Calculated properties

Within r2SCAN+rVV10, the reaction O-[C3H9Si]* + HfCl4 → O-HfCl3* + [C3H9Si]Cl at a full inhibitor layer of (dimethylamino)trimethylsilane (bound by SiMe3(NMe2) + H* → SiC3H9* + C2H7N; 3.0 per nm²), less one molecule per cell, on hydroxylated monoclinic ZrO2(-111) with 4.5 bridging OH nm⁻² (supercell area of 1.33 nm²) (remark: not checked against measurements) is found to have a transition-state energy relative to the separated reactants of -0.94 eV, a ΔE‡ (from the adsorbed state) of 1.33 eV, a ΔEr for forming the adsorbed products from the non-interacting reactants of -2.44 eV and an overall energy change of reaction from isolated reactants to isolated products of -1.59 eV.
The reaction Si-O + HF → Si-F + H-O of one molecule with one Si-O bond in amorphous SiOₓ with x = 1.5 (modelled as Si44O66) (at one 1.64 Å bond picked as typical, with the attacked Si bonded to 4 O, and the leaving O to 2 Si at an angle of 124° to the bond) was studied in r2SCAN on r2SCAN+rVV10 geometries (remark: barely checked against measurements; the glass is a bond-switching model; probably about 0.2 eV too low, to judge by coupled cluster on molecules; the highest of 2 saddles), where its ΔE‡ (relative to the separated gas molecule and glass) equals 1.19 eV and its barrier height from the molecule's lowest-energy configuration adjacent to the bond equals 1.58 eV.
The reaction Si-CH3 + NH3 → Si-NH2 + CH4 of one molecule with one Si-CH3 bond in organosilicate glass (SiCOH) with CH3/Si = 2/3 (Si27C18O45H54 model) (scission of a representative 1.84 Å bond, with 3 O and 1 C around the attacked silicon and 3 H and 1 Si around the leaving carbon, whose other bonds lie 109°, 110° and 113° from it) was studied in rev-vdW-DF2 on r2SCAN+rVV10 geometries (remark: barely checked against measurements; the glass is a bond-switching model; probably about 0.2 eV too low, to judge by coupled cluster on molecules), where its ΔE‡ (relative to the separated gas molecule and glass) equals 2.23 eV and its barrier height from the molecule's lowest-energy configuration adjacent to the bond equals 2.43 eV.
The reaction C5H7O2* + H2 → Hacac + H* at a full inhibitor layer of acetylacetone (enol) (bound by Hacac → C5H7O2* + ½ H2; 2.7 per nm²) on bare Cu(111) (1.48 nm² cell) was studied in optB88-vdW//r2SCAN+rVV10 (remark: r2SCAN+rVV10 missed its lab check on layers' densities and losses), where its transition-state energy relative to the separated reactants equals 0.58 eV, its highest barrier measured from an on-path minimum equals 0.55 eV, its ΔEr for forming the adsorbed products from the non-interacting reactants equals 0.11 eV, its overall energy change of reaction from isolated reactants to isolated products equals 0.67 eV and its gaseous product desorption energy equals 0.56 eV.
Within HSE06-D3(BJ)//r2SCAN+rVV10, the reaction [C5HF6O2]* + HfCl4 → Cl* + [C5HF6O2]HfCl3 at a full inhibitor layer of hexafluoroacetylacetone (enol) (bound by Hhfac + NH2* → C5HO2F6* + NH3; 1.7 per nm²) on non-crystalline Si3N4 with 4.3 surface NH2 and 4.3 surface NH per square nanometer (supercell area of 1.16 nm²) (remark: not checked against measurements; its edge-sharing tetrahedra may be unusually reactive; one patch of a glass that a learned potential made; the slab has a lower form) is found to have a transition-state energy relative to the separated reactants of 1.06 eV, a ΔE‡ (from the adsorbed state) of 1.89 eV, a ΔEr for forming the adsorbed products from the non-interacting reactants of -0.91 eV and an overall energy change of reaction from isolated reactants to isolated products of -0.19 eV.
Within r2SCAN+rVV10, the reaction O-H* + Hf(MeCp)2Me(OMe) → O-Hf(MeCp)2(OMe)* + CH4 (Hf(MeCp)2Me(OMe) = methoxo(methyl)bis(methylcyclopentadienyl)hafnium) at a full inhibitor layer of acetic acid (bound by AcOH + OH* → C2H3O2* + H2O; 3.4 per nm²), less one molecule per cell, on a-SiO2 with a surface OH coverage of 4.1 per nm² (supercell area of 1.45 nm²) (remark: not checked against measurements; one patch of a glass that a learned potential made; the slab has a lower form) is found to have a transition-state energy relative to the separated reactants of 0.05 eV, a ΔE‡ (from the adsorbed state) of 1.13 eV, a ΔE‡ shift of the TS level by the inhibitor (inhibited − uninhibited, best site on each) of 0.79 eV, a ΔEr for forming the adsorbed products from the non-interacting reactants of -2.25 eV and an overall energy change of reaction from isolated reactants to isolated products of -2.08 eV.
The reaction MoOCl4 → MoOCl4* (between the inhibitors) at a full inhibitor layer of butanal (bound by butanal → C4H7O* + ½ H2; 5.9 per nm²), less one molecule per cell, on bare molybdenum(110) (supercell area of 1.54 nm²) was studied in r2SCAN+rVV10 (remark: not checked against measurements; the top may be a constrained point on the way into the layer), where its transition-state energy relative to the separated reactants equals -1.28 eV.
Within optB88-vdW//r2SCAN+rVV10, the reaction [C5H9O2]* + HfCp(NMe2)3 → NMe2* + [C5H9O2]Hf(C5H5)(NMe2)2* (HfCp(NMe2)3 = (cyclopentadienyl)tris(dimethylamido)hafnium) at a full inhibitor layer of pivalic acid (bound by tBuCOOH → C5H9O2* + ½ H2; 3.8 per nm²) on bare ruthenium(0001) (supercell area of 1.57 nm²) (remark: not checked against measurements; from a constrained structure, not a true saddle; its electronic state is in doubt) is found to have a transition-state energy relative to the separated reactants of 3.72 eV and a ΔE‡ (from the adsorbed state) of 4.55 eV.